First-principles data

Q: What does r2SCAN+rVV10 with HSE06 band edges give for cubic KMgF3(100) deposited on tetragonal CuInSe2(110), fit 2?
A: The valence offset (film less substrate) is -4.52 eV and the conduction offset (film less substrate) is 4.53 eV.

Q: What does HSE06 + spin-orbit coupling give for the interface of GaAs with AlP0.625Sb0.375, strained to GaAs (001)?
A: The electron barrier from the first layer into the second is -0.0438 eV, the hole barrier from the first layer into the second is 0.0374 eV, the calculated first layer's gap is 1.30 eV and the calculated second layer's gap is 1.30 eV.

Q: What does HSE06 + spin-orbit coupling give for the interface of ZnTe with CdSe, strained to GaSb (001)?
A: The electron barrier from the first layer into the second is -1.35 eV, the hole barrier from the first layer into the second is 0.777 eV, the calculated first layer's gap is 1.96 eV and the calculated second layer's gap is 1.39 eV.
In experiments on the interface of ZnTe with CdSe, the conduction band offset is 1.35 eV (ZnTe's edge is the higher, film) and the valence band offset is 0.7 eV (ZnTe's edge is the higher, derived from conduction offset and gaps).

Q: What does r2SCAN+rVV10 with HSE06 band edges give for F-43m ZnSe(110) on F-43m GaP(110)?
A: The valence offset (film less substrate) is -0.480 eV and the conduction offset (film less substrate) is -0.351 eV.

Q: What does r2SCAN+rVV10 give for a cubic SnF3(100)/cubic Ge(100) stack?
A: The work of separation is 0.467 J/m², the shortest distance across is 1.98 Å and the interface dipole is 0.732 eV.

Q: What does r2SCAN+rVV10 give for a monoclinic NbSb2(20-1)/cubic Gd2O3(110) stack?
A: The shortest distance across is 2.08 Å and the interface dipole is 2.00 eV.

Q: What does r2SCAN+rVV10 give for monoclinic ordered Ga0.75Al0.25N (space group Pm, No. 6)?
A: The density is 5.48 g/cm³, the energy above competing phases is 4 meV/atom and the cohesive energy is 4.95 eV/atom.

Task: estimate the r2SCAN+rVV10 result for a fcc Ag(111)/orthorhombic BaSiN2(010) stack (remark: this method failed a lab check: work of separation).
Answer: work of separation 0.680 J/m²

Task: estimate the r2SCAN+rVV10 result for a hexagonal Hf3Al3C5(0001)/tetragonal AgGaSe2(101) stack (remark: this method failed a lab check: work of separation).
Answer: work of separation 1.79 J/m²

Task: estimate the r2SCAN+rVV10 result for a fcc Al(110)/tetragonal AgTcO4(112) stack.
Answer: shortest distance across 1.74 Å and interface dipole -1.40 eV

Task: estimate the r2SCAN+rVV10 result for a vertical PbBi2Te4/GeSe heterostructure of monolayers (remark: unreliable, as it has next to no gap).
Answer: binding energy 18.2 meV/Å², spacing 3.33 Å and interface dipole 0.00191 eV

Task: estimate the r2SCAN+rVV10 result for a cubic VN(100)/tetragonal PdS(001) stack.
Answer: shortest distance across 2.21 Å and interface dipole -1.45 eV

Task: estimate the r2SCAN with HSE06 band edges result for the BAs(001)/Ir interface (remark: this method failed a lab check: a barrier's change between two contacts on one III–V crystal; this method failed a lab check: a barrier's change between two nitrides or other such compounds on Si or Ge).
Answer: electron barrier 1.24 eV and hole barrier 0.523 eV

Task: estimate the r2SCAN+rVV10 with HSE06 band edges result for rhombohedral Bi2Te2Se(0001) deposited on wurtz-stannite Cu2HgSiS4(010).
Answer: valence offset (film less substrate) 0.501 eV and conduction offset (film less substrate) -0.843 eV

Task: estimate the r2SCAN+rVV10 result for Fm-3m Au(111) on Fd-3m MgCu2(111).
Answer: work of separation 3.08 J/m², shortest distance across 2.67 Å and contact potential 0.854 eV

Task: estimate the r2SCAN+rVV10 with HSE06 band edges result for I41/amd NbBO4(110) on Cmcm TlI(111), fit 3.
Answer: valence offset (film less substrate) -3.32 eV and conduction offset (film less substrate) -1.26 eV